compound & space group & case & method & result \\
\hline
MnCo2Pb & Fm-3m & +1.5% uniaxial strain along [001], other dimensions held & PBEsol & electronic density of states near the Fermi level (within about 0.2 eV) 0.427 states/eV per atom; average Fermi velocity 4.743 10⁵ m/s; largest single-site spin moment (m$_{max}$) 3.212 μ_B; E$_{strained}$ − E$_{unstrained}$ 2.051 meV atom⁻¹; σ$_{uniaxial}$ (tensile > 0) 3.153 GPa \\
Hf$_4$InC$_2$Bi & P$\bar{6}$m2, hexagonal & - & PBEsol & computed bandgap energy 0.00 eV \\
KMnBiCl6 & P312 & - & PBEsol & density 3.187 g/cm3; average nearest-neighbor distance 2.601 Å; a-axis lattice constant 6.789 Å; cell parameter along the c axis 6.732 Å; ⟨d⟩ from the K site to its 6 NNs 3.145 Å \\
ordered Sc$_{0.5}$Ga$_{0.25}$Al$_{0.25}$N & P4mm, tetragonal & - & PBEsol & formation energy -1.38 eV atom⁻¹ \\